Calculated properties

Li$_2$ZrSiO$_5$ (P4/nmm) by revTPSS → hole mass (harmonic mean over directions) 1.506 m_e
wurtzite Si$_{0.5}$Ge$_{0.5}$ by HSEsol → calculated band gap 0.9 eV [experiment: Si0.5Ge0.5 (alloy, amorphous): optical gap = 1.43 eV (film, hydrogenated a-Si,Ge:H, about 50 at.% Ge, magnetron sputtered, Tauc plot)]
WHf3Se8 (Pmm2) by PBE+D3(BJ) → density of states within about 0.4 eV of the Fermi level 0.421 states/eV per atom
diamond (C), (110) face, 3.8 Å film with H-terminated surfaces by HSE06@PBE → calculated band gap 3.6 eV [experiment: bulk C (diamond, Fd-3m): band gap = 5.5 eV (298 K)]
B2 CoFe by PBEsol → lattice constant a 2.810 Å, density 8.594 g/cm³, mean distance to the nearest neighbour 2.433 Å, mean distance from Fe to its 8 nearest neighbours 2.433 Å [experiment: a = 2.855 Å (CsCl type (B2)), density = 8.2 g/cm³ (wairauite)]
Ga5As4Sb (Cm), (010) surface, 8.1 Å film by PBEsol → calculated band gap 0.8 eV
ordered PtS$_{0.5}$Se$_{1.5}$ (C2/m) by PBE+D3(BJ) → density of states within about 0.4 eV of the Fermi level 0.233 states/eV per atom
GaAlS$_3$ (C2/m), (010) face, d$_{slab}$ = 3.6 Å by PW91 → electron affinity 4.0 eV